When Sn_{N} in trigonal divanadium nitride (V2N) [P-31m, trigonal] (most stable of the symmetry-inequivalent sites, chemical-potential limits from the pure elements or the onset of spontaneous vacancies, other compounds neglected) is calculated with optB86b-vdW on r2SCAN geometries (remark: not checked against measurements), the defect formation energy of dissolved Sn, V-rich chemical potentials, bulk Sn reference is 5.83 eV and the defect formation energy of dissolved Sn, N-rich chemical potentials, bulk Sn reference is 9.12 eV.
We ran PBEsol on r2SCAN geometries on La_{Ti} in cubic RuTi [Pm-3m, cubic] (chemical potentials bounded by the elemental phases or spontaneous vacancy formation, competing compounds not considered) (remark: not checked against measurements) and found that its defect formation energy of dissolved La, Ru-rich chemical potentials, bulk La reference is 2.13 eV and its defect formation energy of dissolved La, Ti-rich chemical potentials, bulk La reference is 3.64 eV.
We ran r2SCAN+rVV10 on r2SCAN geometries on an extra W atom in hydrogenated amorphous silicon carbide (SiC:H) with 42% H (for q = 0, averaged over cells with only the lowest-energy site of each counted) (remark: not checked against measurements; the glass is a bond-switching model) and found that its E_sol vs. bulk W is 3.12 eV and its solution energy relative to an isolated W atom is -5.24 eV.
When interstitial Ga in Mo3Si [Pm-3n] is calculated with r²SCAN (remark: not checked against measurements), the E_sol(Ga) vs. bulk Ga is 6.24 eV.
We ran r²SCAN on N trapped at a vacancy of Al in Ta2AlC [P63/mmc] (N next to 3 Al and 2 Ta, including the vacancy's formation, N taken from NH3 with release of H2, removed Al referred to the pure element) (remark: not checked against measurements; a site further from the vacancy may bind it more) and found that its solution energy without ZPE correction is 2.42 eV and its ZPE-corrected solution energy is 2.01 eV.
When Mn on Si's site in TiSi2 [Cmcm] (the lowest of the inequivalent sites, rich limits set by the pure elements or spontaneous vacancies, ignoring other compounds) is calculated with r²SCAN (remark: not checked against measurements), the defect formation energy of dissolved Mn, Ti-rich chemical potentials, bulk Mn reference is -0.39 eV and the defect formation energy of dissolved Mn, Si-rich chemical potentials, bulk Mn reference is 0.32 eV.
When Zn_{Co} in cubic cobalt disilicide (CoSi2) [Fm-3m, cubic] (chemical potentials bounded by the elemental phases or spontaneous vacancy formation, competing compounds not considered) is calculated with optB86b-vdW on r2SCAN geometries (remark: not checked against measurements), the defect formation energy of dissolved Zn, Co-rich chemical potentials, bulk Zn reference is 2.23 eV and the defect formation energy of dissolved Zn, Si-rich chemical potentials, bulk Zn reference is 0.89 eV.
We ran RPBE on rescaled r2SCAN geometries on the V_Mo–N complex in hexagonal molybdenum monophosphide (MoP) [P-6m2, hexagonal] (3 P and 1 Mo around N, counting Mo vacancy formation relative to pure Mo, N supplied by NH3 with loss of H2) (remark: not checked against measurements) and found that its solution energy without ZPE correction is 4.87 eV and its ΔE_sol (with r2SCAN ZPE correction) is 4.47 eV.
When Cd_{Ta} in hexagonal tantalum diboride (TaB2) [P6/mmm, hexagonal] is calculated with PBEsol on r2SCAN geometries (remark: not checked against measurements), the dissolution energy of Cd with elemental bulk Cd and Ta as reference states is 4.60 eV.
When antimony interstitial in amorphous Ta4N5 (starting positions at the largest voids, after relaxation, mean over sites) is calculated with RPBE on r2SCAN geometries (remark: not checked against measurements; a learned potential made the glass; an estimate, as the glass settled further at some sites), the E_sol vs. bulk Sb is 1.62 eV.
When Sb_{i} in trigonal tantalum heminitride (Ta2N) [P-31m, trigonal] is calculated with RPBE on r2SCAN geometries (remark: not checked against measurements), the E_sol(Sb) vs. bulk Sb is 8.80 eV.
When Cu_{Si} in orthorhombic zirconium disilicide (ZrSi2) [Cmcm, orthorhombic] (most stable of the symmetry-inequivalent sites, chemical-potential limits from the pure elements or the onset of spontaneous vacancies, other compounds neglected) is calculated with r²SCAN (remark: not checked against measurements), the defect formation energy of dissolved Cu, Zr-rich chemical potentials, bulk Cu reference is -0.76 eV and the defect formation energy of dissolved Cu, Si-rich chemical potentials, bulk Cu reference is 0.03 eV.
When Fe_{i} in cubic hafnium monocarbide (HfC) [Fm-3m, cubic] is calculated with optB86b-vdW on r2SCAN geometries (remark: not checked against measurements), the E_sol(Fe) vs. bulk Fe is 6.13 eV.
When one CH4 molecule in TiSi2O6 in the amorphous state (at the minimum-energy site of one simulation cell, centre 3.01 Å from the closest atom of the guest-free glass, closest contact H···O = 2.42 Å) is calculated with rev-vdW-DF2 on r2SCAN+rVV10 geometries (remark: not checked against measurements; a learned potential made the glass), the E_sol (vs. free gas, < 0 if bound) is -0.24 eV.
When Ga_{C} in cubic tantalum monocarbide (TaC) [Fm-3m, cubic] is calculated with PBEsol on r2SCAN geometries (remark: not checked against measurements), the solution energy of Ga relative to bulk Ga and diamond is 4.34 eV.
When Pt_{Mo} in orthorhombic molybdenum hemicarbide (Mo2C) [Pbcn, orthorhombic] is calculated with optB86b-vdW on r2SCAN geometries (remark: not checked against measurements), the dissolution energy of Pt with elemental bulk Pt and Mo as reference states is 1.59 eV.
When Ca_{Ni} in cubic nickel monoaluminide (NiAl) [Pm-3m, cubic] (chemical potentials bounded by the elemental phases or spontaneous vacancy formation, competing compounds not considered) is calculated with PBEsol on r2SCAN geometries (remark: not checked against measurements; may not be converged with the cell's size), the defect formation energy of dissolved Ca, Ni-rich chemical potentials, bulk Ca reference is 3.92 eV and the defect formation energy of dissolved Ca, Al-rich chemical potentials, bulk Ca reference is 2.80 eV.
We ran HSE06 on r2SCAN geometries on ruthenium interstitial in amorphous CaMgSi2O6 (for q = 0, averaged over cells with only the lowest-energy site of each counted) (remark: not checked against measurements; a learned potential made the glass) and found that its solution energy relative to an isolated Ru atom is -1.67 eV.
We ran DD-PBE0 on r2SCAN geometries on an extra Ni atom in amorphous Y2O3 (charge -1, Fermi level at mid-gap, mean over cells' lowest sites) (remark: not checked against measurements; a learned potential made the glass; charge or spin leaves the guest in some cells; the glass settled further in some cells) and found that its solution energy relative to an isolated Ni atom is -0.33 eV.
We ran RPBE on r2SCAN geometries on an extra Ga atom in amorphous Ni60Nb40 (relaxed from the largest voids, mean over sites) (remark: not checked against measurements; a learned potential made the glass) and found that its E_sol vs. bulk Ga is 0.02 eV and its insertion energy at the transition state of the easiest hop, with respect to bulk Ga is 1.12 eV.
When Sc_{Ta} in trigonal ditantalum carbide (Ta2C) [P-3m1, trigonal] (chemical potentials bounded by the elemental phases or spontaneous vacancy formation, competing compounds not considered) is calculated with RPBE on r2SCAN geometries (remark: not checked against measurements), the defect formation energy of dissolved Sc, Ta-rich chemical potentials, bulk Sc reference is 0.55 eV and the defect formation energy of dissolved Sc, C-rich chemical potentials, bulk Sc reference is -0.44 eV.
We ran r²SCAN on an extra Sc atom in fluorosilicate glass (SiOF) with 7% F (charge +1, Fermi level at mid-gap, mean over cells' lowest sites) (remark: not checked against measurements; the glass is a bond-switching model) and found that its E_sol vs. bulk Sc is -0.81 eV and its solution energy relative to an isolated Sc atom is -4.82 eV.
We ran RPBE on rescaled r2SCAN geometries on the V_C–F complex in trigonal tungsten semicarbide (W2C) [P-31m, trigonal] (symmetry-distinct C site of lowest energy, 6 F–W and 1 F–C contacts, vacancy creation included, F2 gas and elemental C as reservoirs) (remark: not checked against measurements) and found that its solution energy without ZPE correction is 0.68 eV and its ΔE_sol (with r2SCAN ZPE correction) is 0.71 eV.
We ran optB86b-vdW on r2SCAN geometries on a vanadium interstitial in cubic nickel disilicide (NiSi2) [Fm-3m, cubic] (remark: not checked against measurements) and found that its E_sol(V) vs. bulk V is -0.53 eV.